DFT results

crystal	space group	system	theory	remark	result
Mg3CdZn3O7	Cm	neutral Mg-site vacancy (site 1 of 3), 28-atom simulation cell	DFT (r2SCAN)	doubtful: the run may have ended in a false, metastable or unconverged electronic or spin state	total spin magnetic moment of the cell 0.000 μB
AlB2-type TaB2	P6/mmm	(11-20) surface, 7.7 Å film	DFT (r2SCAN)	-	surface energy σ 2.28 J/m²
Y3MoC3	Cmcm	-	MS-PBEl	-	electronic DOS in a window of about ±0.4 eV centered on the Fermi energy 0.409 states/eV per atom
LaYNiCu	Amm2	(010) slab, 7.5 Å thick film	MACE-MPA-0 (machine-learned potential)	-	surface energy σ 0.95 J/m²
Zr3S2Se4	-	neutral Zr-site vacancy (next to 4 S and 2 Se) in a sheet, 27-atom simulation cell	HISS	doubtful	conduction band minimum below the vacuum level 4.55 eV
AgCuTl2Cl6	I4/mmm	neutral Tl on the Cl site (site 2 of 2), 30-atom simulation cell	hybrid DFT (HSE06)	-	electronic DOS in a window of about ±0.4 eV centered on the Fermi energy 0.200 states/eV per atom
CaMg5Se6	P31m	-	PET-MAD-S 1.6 (machine-learned potential)	doubtful: the cell and its end members may not have kept one structure	energy of mixing ΔE_mix (reference states: MgSe and CaSe, both in space group P63mc) 28.18 meV/atom
TiMo3	Immm	(010) slab, 4.4 Å thick film	DFT (r2SCAN)	-	electronic DOS in a window of about ±0.2 eV centered on the Fermi energy 1.379 states/eV per atom
La3Ir8In	Cm	Ru dopant on an Ir site (site 2 of 4), 1-in-24 replacement	DFT (r2SCAN)	-	substitution energy E_sub 0.92 eV
FeCo5Zn2	I4/mmm	-	hybrid DFT (HSE06)	-	net magnetic moment μ 1.45 μ_B/atom
Ti3Nb2Ru5	P2/m	-	hybrid DFT (HSE06)	-	electronic DOS in a window of about ±0.2 eV centered on the Fermi energy 0.415 states/eV per atom
In3Al4As5Sb2	Cm	Cd dopant on an In site (site 2 of 3), 1-in-9 replacement	DFT (PBEsol)	-	substitution energy E_sub 0.73 eV
ordered InSn0.5Ge0.5Te2	P2/m	-	DFT (r2SCAN)	-	lattice parameter a 7.562 Å; lattice parameter b 4.397 Å; unit-cell parameter c 7.598 Å
HfSi2C3	Imm2	(100) slab, 6.4 Å thick film	HISS	-	calculated direct gap Eg,dir 1.995 eV
Pd2AgCuIn	R3m	-	hybrid DFT (HSE06)	doubtful: it includes the strain energy of another functional's geometry	enthalpy of formation -0.08 eV per atom
Y2Ir3Rh	R-3m	Au substituting for Rh, 1 in 4	MACE-MPA-0 (machine-learned potential)	-	substitution energy E_sub 0.42 eV
Zr5Zn2Sn	Fmmm	-	BEEF-vdW	-	electronic DOS in a window of about ±0.4 eV centered on the Fermi energy 1.343 states/eV per atom
PdSnS4	P2/m	-	PBEsol+DMFT	-	largest screened d-shell local moment in the paramagnetic phase 0.000 μB; maximum instantaneous local moment of a d shell 0.987 μB
monoclinic indium orthoniobate	-	Ag dopant on an In site, 1-in-4 replacement	WC	-	total spin magnetic moment of the cell 1.981 μB; largest local magnetic moment (spin contribution) 0.683 μB
AgBSe2	P-1	-	GW (G0W0@r2SCAN)	-	calculated bandgap 2.13 eV
AgAlSTe	Cc	-	DFT (PBEsol)	-	effective mass of electrons 0.15 m₀
TiVGe	P4/nmm	-	MACE-MPA-0 (machine-learned potential)	-	incompressibility 160 GPa
Cu2ZnSiO4	C2/m	-	hybrid DFT (HSE06)	-	effective mass of electrons 0.52 m₀
SrMg2Bi2	C2/m	-	WC	doubtful: the gap is so narrow that the bands may be crossed or inverted	calculated bandgap 0.02 eV